First-principles data

## Fe₂Mn₃Ge₃ (space group #193), germanium-site aluminum, substitution level 1/12
HSE06 results
N(E) within ~0.4 eV of EF: 0.269 states/eV per atom
spin polarization P close to the Fermi level: -26.11 %
total spin moment ms of the cell: 59.87 Bohr magnetons
largest local magnetic moment (spin contribution): 3.708 Bohr magnetons

## W₂NbS₃Te₂Se (space group #8)
HSE06+D3(BJ) results
N(E) within ~0.4 eV of EF: 0.246 states/eV per atom

## B2 OsSi, neutral silicon monovacancy, 32-site supercell
TPSS results
N(E) within ~0.4 eV of EF: 0.366 states/eV per atom

## LaBaAs (space group #69)
PBEsol results
remark: doubtful: it relaxed to a cell whose proportions differ from the given one's by over 8%
N(E) within ~0.4 eV of EF: 0.957 states/eV per atom
modulus of rigidity (Hill average): 17.12 GPa
modulus of elasticity (Hill average): 44.71 GPa
polycrystalline Poisson's ratio ν (Hill average): 0.306
longitudinal wave speed cL in a polycrystal: 3.162 km s⁻¹
aggregate shear-wave velocity VS: 1.672 km s⁻¹

## Ru2Co3Ni2 (space group Cm), neutral Ni vacancy (next to 6 Co, 2 Ni and 4 Ru), 28-atom cell
r2SCAN results
N(E) within ~0.4 eV of EF: 0.959 states/eV per atom
spin polarization P close to the Fermi level: -31.57 %
total spin moment ms of the cell: 39.63 Bohr magnetons
largest local magnetic moment (spin contribution): 2.130 Bohr magnetons

## TiNbWN3 (space group P3m1), neutral N vacancy (next to 3 Nb and 3 W), 24-atom cell
HSE06 results
N(E) within ~0.4 eV of EF: 0.337 states/eV per atom

## V₄GeSiN₂ (space group #187), neutral interstitial helium atom, 32-site supercell
r2SCAN results
N(E) within ~0.4 eV of EF: 0.685 states/eV per atom

## TaVC₂ (space group #143), neutral tantalum monovacancy (site 1 of 3), 36-site supercell
r2SCAN results
N(E) within ~0.4 eV of EF: 0.451 states/eV per atom

## SnGe4C (space group Cm), In substituting for Ge (next to 1 C), 12.5% In
r2SCAN results
N(E) within ~0.4 eV of EF: 0.159 states/eV per atom

## Ag₂PtRhBa₈ (space group #10)
PBEsol results
N(E) within ~0.4 eV of EF: 0.636 states/eV per atom

## Pd₄NiCo₅Fe₂ (space group #8)
PBEsol results
N(E) within ~0.4 eV of EF: 0.980 states/eV per atom
spin polarization P close to the Fermi level: -63.87 %
largest local magnetic moment (spin contribution): 2.914 Bohr magnetons
mixing energy relative to Fe₂Co₅Ni₅ and Fe₂Co₅Pd₅ in the C2/m structure: 10.32 meV/atom

## Ni₃RhSr₂Sb₄ (space group #21), nickel-site copper (4-fold site), substitution level 1/9
r2SCAN results
N(E) within ~0.4 eV of EF: 0.559 states/eV per atom

## NbTi₃N (space group #166), niobium-site vanadium, substitution level 1/7
HSE03 results
N(E) within ~0.4 eV of EF: 0.507 states/eV per atom

## AgCu2AuSn2 (space group Cmcm)
PBEsol results
N(E) within ~0.4 eV of EF: 0.312 states/eV per atom
modulus of rigidity (Hill average): 27.69 GPa
modulus of elasticity (Hill average): 76.01 GPa
polycrystalline Poisson's ratio ν (Hill average): 0.373
longitudinal wave speed cL in a polycrystal: 3.618 km s⁻¹
aggregate shear-wave velocity VS: 1.630 km s⁻¹

## Sc₃Si₅ (space group #157), neutral scandium interstitial, 24-site supercell
LDA results
remark: doubtful: the average over energy may be far from the value at the Fermi level itself, and can even change the other way
N(E) within ~0.4 eV of EF: 0.442 states/eV per atom

## Al₂Ta₄CN (space group #164)
HSE12+SOC results
N(E) within ~0.4 eV of EF: 0.229 states/eV per atom

## AlAu₄Ag₄ (space group #8)
SG4 results
N(E) within ~0.4 eV of EF: 0.298 states/eV per atom

## GaSc₄N₃ (space group #194), scandium-site tungsten (3-fold site), doped with 12.5% tungsten
HSE06 results
N(E) within ~0.4 eV of EF: 0.228 states/eV per atom

## RhRuZrHf (space group #216), neutral hafnium monovacancy, 32-site supercell
r2SCAN+SOC results
N(E) within ~0.4 eV of EF: 0.632 states/eV per atom

## L12 Ru₃Nb
r2SCAN results
N(E) within ~0.4 eV of EF: 1.069 states/eV per atom

## SnPt2S2Se4 (space group Cm)
rVV10 results
remark: doubtful: the average over energy may be far from the value at the Fermi level itself, and can even change the other way
N(E) within ~0.4 eV of EF: 0.157 states/eV per atom

## Al₇GaLa₂ (space group #99), neutral gallium interstitial, 30-site supercell
HSE06 results
N(E) within ~0.4 eV of EF: 0.398 states/eV per atom

## WNbS₂Se₂ (space group #8), neutral interstitial copper atom, 24-site supercell
rVV10 results
N(E) within ~0.4 eV of EF: 0.402 states/eV per atom

## Mg₂BaSi₂ (space group #139), barium-site yttrium, substitution level 1/5
r2SCAN+SOC results
N(E) within ~0.4 eV of EF: 0.321 states/eV per atom